Simulation summary

Q: What does DFT-LDA give for FeCo2Pb in Fm-3m?
A: The lowest zone-center optical phonon frequency (negative if imaginary) is 148.2 cm^-1.

Q: What does DFT (PBEsol) give for V2CGa in P63/mmc?
A: The volume is 11.6 Å³ per atom.

Task: estimate the HSE03 result for Al<sub>5</sub>AsSb<sub>4</sub> in R3m (-2.4% (0001) biaxial strain).
Answer: theoretical min. direct gap 1.026 eV

Task: estimate the DFT (PBEsol) result for PdCu7 in Fm-3m (remark: without LO-TO splitting).
Answer: ω<sub>max</sub>(Γ) 278 cm^-1

Task: estimate the DFT (PBEsol) result for AgCd<sub>2</sub>Ga in R3m.
Answer: second-order elastic constant C<sub>13</sub> 61.51 GPa, second-order elastic constant C<sub>33</sub> 116.9 GPa, second-order elastic constant C<sub>44</sub> 21.83 GPa, Hill-averaged Poisson ratio 0.400, longitudinal wave velocity of the polycrystalline aggregate 3.244 km/s and transverse wave speed c<sub>T</sub> in a polycrystalline solid 1.322 km/s

Q: What does DFT (r2SCAN) give for F<sub>3</sub>K<sub>3</sub>O<sub>3</sub>Te in R3?
A: The electron effective mass m* is 0.75 m_e.

Q: What does PET-OMat-S (machine-learned potential) give for MnScAlS2Se2 in P1, No. 1?
A: The bulk modulus B is 30 GPa.

Q: What does DFT (PBEsol) give for AlTi<sub>3</sub>W<sub>2</sub> in P4/mmm?
A: The electronic DOS in a window of about ±0.4 eV centered on the Fermi energy is 0.989 states/eV per atom and the max. Γ phonon freq. (computed cell) is 342.9 cm^-1.

Q: What does r2SCAN+SOC give for BaGaSiSrZn<sub>2</sub> in P3m1?
A: The volume is 26.2 Å³ per atom.

Q: What does rVV10 give for HgCN2 in P21/c (remark: without LO-TO splitting)?
A: The ω<sub>max</sub>(Γ) is 2026 cm^-1.

Q: What does hybrid DFT (HSE06) give for NbRh in P4/mmm (-0.8% (100) biaxial strain)?
A: The theoretical E<sub>gap</sub> is 0.00 eV.
As measured, unstrained NbRh (L1_0, P4/mmm) has a band gap of 0 eV (a metal, no gap).

Q: What does G0W0+BSE give for cubic BaF2 in Fm-3m (-0.8% biaxial strain in the (110) plane)?
A: The E<sub>b</sub> (lowest direct exciton) is 1.248 eV, the spectral position of the lowest-energy bright exciton is 8.695 eV and the real part of the complex refractive index at 589 nm with excitonic effects is 1.580.
Experiment gives unstrained BaF2 (Fm-3m) a refractive index of 1.45.

Task: estimate the DFT-LDA result for BrClH<sub>2</sub>Na<sub>4</sub>O<sub>2</sub> in Pm (remark: doubtful).
Answer: orientationally averaged effective hole mass (harmonic average) 1.019 m_e

Task: estimate the hybrid DFT (HSE06) result for Sr2IrSnN2 in Pmmm.
Answer: theoretical E<sub>gap</sub> 0.00 eV

Task: estimate the hybrid DFT (HSE06) result for AlSnTi<sub>4</sub> in C2/m.
Answer: volume 17.3 Å³ per atom

Task: estimate the PET-OMAD-S (machine-learned potential) result for BaBrPSr in R3m.
Answer: Voigt–Reuss–Hill shear modulus 13.69 GPa, VRH Young's modulus 35.43 GPa, second-order elastic constant C<sub>11</sub> 51.78 GPa, second-order elastic constant C<sub>12</sub> 21.41 GPa, second-order elastic constant C<sub>13</sub> 14.91 GPa and second-order elastic constant C<sub>33</sub> 52.18 GPa